{"formula": "gas-phase ion-pair formation e⁻ + ScCl3(NHMe2) → ScCl2(NHMe2)⁺ + Cl⁻ + e⁻", "xc": "PBE0-D3(BJ)//ωB97X-D3(BJ)", "remark": "not checked against measurements", "thermodynamic threshold (T = 0 K) [eV]": 7.74}
{"formula": "gas-phase ion-pair formation e⁻ + Mo(vinyl)F5 → Mo(vinyl)F4⁺ + F⁻ + e⁻", "xc": "ωB97M-V//ωB97X-D3(BJ)", "remark": "not checked against measurements", "thermodynamic threshold (T = 0 K) [eV]": 8.89}
{"formula": "electron-impact polar dissociation of Al(SH) gas to SH⁻ + Al⁺", "xc": "PBE0-D3(BJ)//ωB97X-D3(BJ)", "remark": "not checked against measurements", "thermodynamic threshold (T = 0 K) [eV]": 7.72}
{"formula": "gas-phase dissociative ionization e⁻ + GaH3(py) → GaH3 + pyridine⁺ + 2 e⁻", "case": "py: pyridine", "xc": "PBE0-D3(BJ)//ωB97X-D3(BJ)", "remark": "not checked against measurements", "thermodynamic threshold (T = 0 K) [eV]": 9.90}